Calculated properties

Compound & Case & Method & Remark & Arrhenius activation energy of molecular desorption at 250 °C [eV] & Base-10 logarithm of the rate constant for desorption of the intact molecule in s⁻¹ at 150 °C & Base-10 logarithm of the rate constant for desorption of the intact molecule in s⁻¹ at 250 °C & Base-10 logarithm of the rate constant for desorption of the intact molecule in s⁻¹ at 350 °C \\
\hline
amorphous SiO2 with 4.1 OH per nm² & dichlorobis(cyclopentadienyl)hafnium adsorbed on a full inhibitor layer of bis(dimethylamino)dimethylsilane (bound by SiMe2(NMe2)2 + H* → SiC4H12N* + C2H7N; 2.1 per nm²), 1.45 nm² cell & transition-state theory on ωB97M-V//r²SCAN+rVV10 & not checked against measurements; one patch of a glass that a learned potential made; the slab has a lower form; with estimated vibrations & 0.88 & 7.2 & 9.2 & 10.5 \\